Calculated properties

We ran optB88-vdW on bismuth tantalum carbide (BiTaC2) in P3m1, No. 156 and found that its theoretical band gap E_g is 0.00 eV.

When Sb2Se3 in Pnma, No. 62 is calculated with DFT (LDA), the hole effective mass m_h* harmonically averaged over directions is 0.363 m₀.

We ran PET-OMat-S (machine-learned potential) on Ca3Cd in Fm-3m and found that its mean atomic volume is 33.2 Å^3/atom.

When MnFeNi6 intermetallic in Cmmm, No. 65 is calculated with r2SCAN+rVV10, the D(E) averaged from about 0.4 eV below to about 0.4 eV above E_F is 0.491 states/eV per atom, the spin polarization near the Fermi level is -37.73 % and the largest atomic spin magnetic moment is 3.497 μ_B.

When Sc3In3GaN7 in R3m (+2.25% biaxial strain in the (0001) plane, other dimensions held) is calculated with DFT-PBEsol, the hole effective mass m_h* harmonically averaged over directions is 0.475 m₀ and the average in-plane stress (σ_xx + σ_yy)/2 (tensile > 0) is 10.06 GPa.

When a 2D sheet of ordered In0.5Ga0.5Se is calculated with MACE-MPA-0 (machine-learned potential), the lowest optical phonon frequency at Γ (imaginary shown as negative) is 48.93 cm-1.

When ordered YSc0.5Ga0.5N2 in R-3m, No. 166 is calculated with vdW-DF-cx (remark: doubtful: it includes the strain energy of another functional's geometry), the E_form is -1.50 eV/atom.

When ordered Cd0.5Zn1.5SnO3 in Pmm2, No. 25 (P = 6 GPa) is calculated with DFT-HSE06, the theoretical band gap E_g is 0.00 eV.

We ran GFN1-xTB (tight binding) on In3Ga2AlN6 in Cm and found that its mean atomic volume is 14.8 Å^3/atom.

When SnSi5C6 in Pm, No. 6 (+0.75% (001) biaxial strain) is calculated with GFN1-xTB (tight binding), the mean atomic volume is 11.7 Å^3/atom.

When calcium mercury zinc oxide (CaHgZnO3) in Cm, No. 8 (P = 8 GPa) is calculated with DFT-PBEsol, the theoretical band gap E_g is 0.00 eV.

We ran DFT-PBEsol on BaSrNiSbO6 in F-43m, No. 216 (keeping the BaSrNiBiO6 lattice) and found that its mean NN distance is 2.175 angstrom and its average distance from the Sb site to its 6 nearest neighbors is 2.038 angstrom.

When BaPI in Cc, No. 9 (+1.6% (010) biaxial strain) is calculated with PW91, the mean atomic volume is 37.4 Å^3/atom.

When tantalum niobium vanadium oxide (TaNb2VO10) in Pm, No. 6 is calculated with vdW-DF-C09, the E_form is -2.80 eV/atom.

When lithium cobalt zinc oxide (Li3Co2ZnO6) in C2/m, No. 12 is calculated with SevenNet-0 (machine-learned potential) (remark: without LO-TO splitting), the highest phonon wavenumber at q = 0 (without LO–TO splitting) is 444 cm-1.

When δ3-MoN (uniaxial strain ∥ [0001]: -3%) is calculated with DFT-PBEsol (remark: doubtful), the strain energy is 17.89 meV/atom.